r2SCAN meta-GGA predicts that the (10-2) facet of Mo$_{6}$MgSe$_{8}$ (space group P-1) has a specific surface energy of 0.4 J/m².
r2SCAN meta-GGA gives the (010) facet of La$_{23}$PdO$_{48}$ (space group Pm) a specific surface energy of 0.9 J/m².
r2SCAN meta-GGA predicts that the (210) facet of Al$_{4}$Zn$_{7}$Cu$_{6}$Se$_{16}$ (space group I-43m) (remark: perhaps lowered by a distortion) has a specific surface energy of 0.6 J/m².
r2SCAN meta-GGA gives the (170) facet of AlSi$_{4}$C$_{4}$N (space group Cmc2$_{1}$) a specific surface energy of 2.7 J/m².
r2SCAN meta-GGA predicts that the (100) facet of RuSbTe (space group Pnma) has a specific surface energy of 0.6 J/m².
r2SCAN meta-GGA predicts that the (22-41) facet of Zn$_{2}$PtTa$_{4}$ (space group P6/mmm) has a specific surface energy of 2.5 J/m².
r2SCAN meta-GGA predicts that the (114) facet of Al$_{2}$TiGe (space group I4/mmm) has a specific surface energy of 1.4 J/m².
r2SCAN meta-GGA predicts that the (110) surface of Co3FeN4 (space group P-43m) has a specific surface energy of 1.5 J/m².
r²SCAN+rVV10 gives the (114) facet of ZnPbAg$_{2}$S$_{4}$ (space group I-4) a specific surface energy of 0.5 J/m².
r2SCAN meta-GGA gives the (10-17) facet of Ga$_{3}$Ni$_{3}$Ge$_{2}$ (space group R-3m) (non-spin-polarized) a specific surface energy of 1.2 J/m².
r2SCAN meta-GGA predicts that the (010) facet of AuCuTi$_{2}$Si$_{2}$ (space group Pmc2$_{1}$) has a specific surface energy of 1.9 J/m².
r2SCAN meta-GGA gives the (113) facet of InCu$_{6}$Ge (space group P4/mmm) a specific surface energy of 1.1 J/m².
r²SCAN+rVV10 predicts that the (100) surface of BeSc2Te4 (space group Pnma) has a specific surface energy of 0.6 J/m².
r2SCAN meta-GGA predicts that the (001) facet of Sn$_{7}$HfAlGa$_{15}$O$_{40}$ (space group P1) has a specific surface energy of 1.1 J/m².
r2SCAN meta-GGA gives the (301) surface of MgNiIr5CdB2 (space group P2/m) a specific surface energy of 2.0 J/m².
r²SCAN+rVV10 gives the (10-11) facet of AlInS$_{3}$ (space group P31c) a specific surface energy of 0.7 J/m².